With rev-vdW-DF2, we obtain for the elementary step Ru(acac)2(CO)₂(ads) → Ru(acac)(CO)₂(ads) + acac(ads) on O-precovered Ru(0001) (7.5 O/nm²) (1.59 nm² cell, acac: acetylacetonate) (remark: this method missed its lab check on clean surfaces' barriers; only an estimate, as no saddle converged; the clean surface's value is doubtful) a change in transition-state energy from the clean surface, with both energies relative to the gas of 1.10 eV.
With DFT-r2SCAN, we obtain for a Nb-on-Pb substitution in tetragonal PbTiO₃ a Q_Bader(Nb), q = +3 of 2.91 e and a Q_Bader(Nb), q = +2 of 2.52 e.
With DFT-r2SCAN, we obtain for a Zn atom (bonded to 4 O; 3.14 Å from the defect) at interstitial H (charge -1; as a hydroxyl; nearest metals Zn at 2.4 Å, Zn at 2.5 Å, Zn at 2.6 Å, Zn at 2.6 Å and Zn at 2.8 Å) in a-GaZnO (Ga:Zn = 1:5) (remark: not checked against measurements; a learned potential made the glass; it may ionize in a larger cell; metals trap two of the electrons, and in HSE06 such forms are almost never as stable as charge +1; includes a lasting rearrangement of the glass; without the cell's charged background, about 0.2 eV higher per unit of positive charge; with the core hole its sign may differ) an initial-state Zn 1s core-level binding energy shift relative to the Zn average in the defect-free film of 0.11 eV and a change in the atom's initial-state Zn 1s binding energy on introducing the defect of 0.34 eV.
With DFT-r2SCAN, we obtain for the Si-Mg pair (Si_In–Mg_In) in ZB InP (charge 0, Cs symmetry, local vibrational mode: the 7th highest of 12 found about its light atoms, mostly of atoms other than the defect's Si and Mg, in a phonon gap) (remark: its lab check passed, but had no case like this; further local modes may be missing) a harmonic vibrational frequency of 273 cm^-1 and a harmonic frequency with ²⁶Mg replacing ²⁴Mg at the defect's Mg site of 273 cm^-1.
With B3LYP-D4/C-PCM, we obtain for the fourth intermediate in the aqueous cleavage of the Si-N bond of Si(NHSiH3)(NH2)2-NHSiH3 (a cluster model of silicon nitride) by H2F3⁻ (3 further explicit waters, etchant at 1 mol/L, associative path; at this point: adduct) an internuclear distance of the scissile Si–N bond to the leaving group of 1.926 Å.
Calculations on an O atom (neighbours Ga at 1.84 Å (which has 4 O), Zn at 1.95 Å (4 O), Ga at 1.96 Å (5 O); 2.96 Å from the defect) at an O vacancy (charge 0; the missing O was bonded to 1 In, 1 Ga and 2 Zn; nearest metals In at 1.4 Å, Zn at 1.8 Å, Zn at 2.6 Å, Ga at 3.0 Å and Ga at 3.6 Å) in amorphous InGaZnO_x (In/Ga/Zn molar ratio 3/1/2) with LAK with a full core hole on r2SCAN geometries (remark: such values missed their lab check; a learned potential made the glass) yield an E_onset(with defect) − E_onset(without defect) for the same atom's O K-edge absorption of -0.38 eV and a shift of the intensity-weighted mean energy of the O K-edge absorption vs. the same atom with the defect absent of 0.31 eV.
Calculations on the etch step (*NH)(*O)Si(OH)2 + H2O(g) → (*NH)Si(OH)3 + *OH (H2O breaking the Si-O back bond; once the site has reacted with 1 H2O) on amorphous Si2N2O with 1.7 NH2, 3.4 OH and 3.4 NH per nm² (at the Si that starts bonded to O at 1.62, O at 1.63, O at 1.66 and N at 1.71 Å, whose 1.66 Å bond breaks, 1.18 nm² cell) with r2SCAN+rVV10 (remark: its edge-sharing tetrahedra may be unusually reactive; one patch of a glass that a learned potential made; one site of one small amorphous model; the surface is metastable, as it has a lower form) yield a ΔZPE of reaction, from isolated reactants to product of 0.04 eV.
Calculations on a single W adatom on Rh(111) with a quarter monolayer of N with r2SCAN+rVV10 (remark: not checked against measurements; the slab's magnetism may be an artefact; the added element's arrangement is assumed) yield a lowest hopping diffusion barrier of 1.506 eV.
With DFT-r2SCAN, we obtain for vacancy-assisted Co migration in IrAl [#221] (on Al's site, paired with a vacancy of Al) (remark: this method missed its lab check; the ideal crystal is unstable in this method) an activation energy for diffusion with a frozen-in vacancy concentration of 2.84 eV.
Calculations on Bi on Se's site in monoclinic As2Se3 [P21/c] (on the 4e site with 2 As neighbours at a mean 2.45 Å) with DD-RSH-CAM (remark: spin-orbit coupling matters here, and is left out; this method missed its lab check) yield a (1+/0) charge transition level above the VBM of 0.70 eV, a (1+/0) charge transition level below the CBM of 1.46 eV, a (0/1-) charge transition level above the VBM of 1.21 eV and a (0/1-) charge transition level below the CBM of 0.95 eV.
Calculations on the Sc-Mg pair (Sc_Zr–Mg_Zr) in baddeleyite (ZrO₂) (charge -1) with DFT-r2SCAN (remark: such values missed their lab check) yield an initial-state chemical shift of the oxygen 1s binding energy, referenced to the perfect host, for the atom with the 3rd highest value among 3 distinct kinds located 3.1 Å from the centre of the defect of -0.32 eV, an O 1s BE shift vs. defect-free bulk in the initial-state approximation (single atom 3.1 Å from the defect centre, 2nd highest in value of 3 environments at this distance) of -0.21 eV, an initial-state ΔEB(O 1s), defective minus perfect crystal, for a single atom 3.1 Å from the defect centre (highest signed value of 3 site types there) of 2.10 eV, an initial-state O 1s core-level shift ΔEB with respect to the perfect crystal for the atom at 3.2 Å from the defect centre of -0.54 eV, an initial-state O 1s core-level shift ΔEB with respect to the perfect crystal for the atom at 3.8 Å from the defect centre of -0.23 eV and an initial-state O 1s core-level shift ΔEB with respect to the perfect crystal for the atom at 3.9 Å from the defect centre of -0.39 eV.
Calculations on the band of the Hf-N stretch of N bonded to two C, Hf and Zn (mixed with the skeletal bend at N bonded to two C, Hf and Zn; skeletal bend at Zn bonded to N and three O; one mode per cell) at the reacting site after the step Zn-O-H* + Hf(NMe2)4 → Zn-O-Hf(NMe2)3* + HNMe2 (earlier: ZnMe2 binds at O-H and loses Me as CH4, then H2O replaces the grafted group's Me with OH, releasing CH4) on α-cristobalite SiO₂(101) surface with 4.9 single silanol groups per nm² (1.6 nm² cell) with DFT-PBEsol (remark: the product may have lower forms) yield a ⟨d⟩ of the stretching bonds of 2.169 Å.
With DFT-r2SCAN, we obtain for the Zr-F pair (Zr_Hf–F_O) in monoclinic HfO₂ (charge -1, on the O site with 3 Hf at 2.04 to 2.14 Å, atom: F with 2 Hf at 2.15 to 2.24 Å, 1 Zr at 2.26 Å and 6 O at 2.46 to 2.78 Å, part of the defect) a F Bader charge q (ground state) of -0.80 e.
With one-shot HSE06 on r2SCAN+rVV10 orbitals and geometries, we obtain for a free-standing (101) film of 8 cation layers cut from polar orthorhombic (Pca21) Hf0.5Zr0.5O2 (polar axis c, Hf and Zr in alternate planes, with 3 × (O added as a peroxide) on each face per 37 Å² cell) (remark: not checked against measurements; the k-mesh can miss a band edge) an ionization potential (IP) on the positive-polarization side of 6.35 eV, an IP (P⁻ surface) of 8.26 eV, an E_vac − E_CBM at the positive polar face of 2.98 eV, an E_vac − E_CBM at the negative polar face of 4.89 eV and a theoretical band gap (counting any surface states) of 3.37 eV.
Calculations on Nb on Zr's site in ZrSiO4 [I41/amd] (with the pure elements as reservoirs) with r2SCAN with HSE06 band edges (remark: not checked against measurements) yield a formation energy ΔEf with the Fermi level at the center of the bandgap of 3.02 eV and a defect charge state q (EF at midgap) of 1 e.
Calculations on the vacancy-Al pair (V_Ga–Al_Ga) in hexagonal GaN (charge -3, C1 symmetry, atom: the defect's Al, with 4 N as neighbours) with DFT-r2SCAN yield an on-site force constant along the stiffest axis (all other atoms fixed) of 28.7 eV/Å², an on-site force constant along the intermediate principal axis (all other atoms fixed) of 20.1 eV/Å² and an on-site force constant along the softest direction (all other atoms fixed) of 17.8 eV/Å².
With DFT-HSE06, we obtain for H_i in the interface region of HfO₂ on Ga-terminated GaAs(001) (0.7 Å into the amorphous HfO2 from interface 2, the lower cation-terminated (001) face of GaAs against HfO2, bonded to 1 O at charge +1, bonded to 1 O at charge -1, Fermi level at the VBM of GaAs, against H2 molecules) (remark: one site in one model; the H stays a proton, with its electrons on the stack's own atoms; not checked against measurements) an E_form(q = 0) of 0.46 eV and an E_form(q = -1) of 1.55 eV.
Calculations on EtSH adsorbed on bare α-Al2O3(1-102) (coverage 0.82 per nm², intact) with r2SCAN+rVV10 (remark: at best metastable, as a reacted form is lower in r2SCAN+rVV10) yield a shortest S-Al bond length between adsorbate and surface of 2.44 Å, a length of the shortest S-H···O H-bond, measured from the adsorbate H atom to the acceptor of 1.75 Å and a largest S-H bond length change, adsorbed minus free molecule of 0.051 Å.
With BEEF-vdW on rev-vdW-DF2 geometries, we obtain for an ordered monolayer of the alcohol C10H5F17O (R-OH → RO* + H*, R = 1H,1H,2H,2H-perfluorodecyl, H* on a surface anion) on adsorbate-free hexagonal-phase La₂O₃(0001) (2.99 molecules per nm², 2 per cell) (remark: not checked against measurements; includes a rearrangement of the surface) a ΔE_rxn per molecule (vs uncoated surface + gas, negative if favourable) of -1.69 eV.
Calculations on an Y-on-Ge substitution in rutile GeO₂ [#136] (charge 0, spin 1/2, about Cs symmetry, nucleus: Ge with 6 O at 1.88 to 1.91 Å, 4.28 Å from the atom with the most spin, mean of 2 alike) with r2SCAN on HSE06 geometries (remark: the isotropic part lacks core polarization) yield an isotropic ⁷³Ge hyperfine constant of 1.94 MHz and an anisotropic ⁷³Ge hyperfine coupling constant b (A∥ = a + 2b) of -0.04 MHz.
With PBEsol on HSE06 geometries, we obtain for the H-Si pair (Hᵢ–Si_B) in hexagonal BN (at the measured lattice, charge +1, spin 1/2, about Cs symmetry, nucleus: Si with 3 N at 1.69 to 1.80 Å, part of the defect and with the most spin) (remark: this charge is never the stable one) a ∫(ρ↑ − ρ↓) dV over the atom's Voronoi cell of 0.543 electrons.
Calculations on the reaction Mo((CH3)3CN)2(N(CH3)2)2* → Mo((CH3)3CN)(N(CH3)2)2* + (CH3)3CN* on Si-terminated tetragonal MoSi2(112) precovered with 19.4 Mo per nm² (1.65 nm² cell) with harmonic transition-state theory on r2SCAN+rVV10//rev-vdW-DF2 (remark: the same calculation in rev-vdW-DF2 missed its lab check on clean surfaces' barriers; only an estimate, as no saddle converged; may be too fast, as any rise to the separated fragments isn't counted) yield a base-10 logarithm of the reactive sticking coefficient at 300 °C of 0.0.
Calculations on amorphous Ru₃₇Ta₃₇N₂₆ with one Ru atom replaced by V (mean over sites) with DFT-r2SCAN (remark: not checked against measurements; a learned potential made the glass; only 2 sites gave a value; sites were chosen for an easy hop of the host's atom) yield a barrier to jump into a neighbouring Ru vacancy of 1.05 eV.
Calculations on the 4H-SiC(0001̄) surface with every top C atom bearing one H, once 1.0 HCl/nm² have been adsorbed (0.98 nm² cell) with HSE06//r2SCAN+rVV10 (remark: a rebuilt layer, which a real surface needn't reach; on the hexagonally stacked one of this polytype's two terraces; r2SCAN+rVV10 missed its lab check on level shifts) yield a highest occupied state of the slab's upper half relative to the vacuum level of -5.23 eV and a conduction band minimum of the slab's upper half relative to vacuum of -1.73 eV.